{"formula": "AlN(10-10) surface with one terminal Al-F bond per top-layer Al and one terminal N-H bond per top-layer N", "case": "etch step *Al + *NH + HF(g) + H2O(g) → *Al-F + *NH-H + H2O(g) (HF splitting its H-F bond over Al and NH, with H2O as the proton's relay), 0.93 nm² supercell", "xc": "r²SCAN+rVV10", "remark": "the saddle covers only a later part of the step; charges from the smooth valence density", "transition-state Bader charge q of the reacting aluminum atom [e]": 2.47, "transition-state Bader charge q of the reacting nitrogen atom [e]": -1.96, "transition-state Bader charge q of the reacting fluorine atom [e]": -0.89, "transition-state Bader charge q of the reacting oxygen atom [e]": -1.26}
{"formula": "β-Si3N4(0001) with respective NH2 and NH surface densities of 6.0 and 6.0 nm⁻²", "case": "reaction N-AlMeCl* + N2H4 → N-AlCl(NHNH2)* + CH4 (co-reactant's ligand exchange; following N-H* + AlMe2Cl → N-AlMeCl* + CH4; the grafted Al is bonded to one N and two NH2 of the surface), 1.50 nm² surface cell", "xc": "r²SCAN+rVV10", "remark": "charges from the smooth valence density", "transition-state Bader charge of the reacting aluminum atom [e]": 2.44, "transition-state Bader charge of the reacting carbon atom [e]": -0.44, "transition-state Bader charge of the reacting nitrogen atom [e]": -1.05, "transition-state Bader charge of the reacting hydrogen atom [e]": 0.37}
{"formula": "hydroxylated α-Al2O3(0001), with 15.3 bridging OH per nm²", "case": "reaction O-H* + AlHMe2 → O-AlMe2* + H2 (first ligand exchange), 1.37 nm² cell", "xc": "r²SCAN+rVV10", "remark": "other bonds change too; charges from the smooth valence density", "transition-state Bader charge of the reacting aluminum atom [e]": 2.33}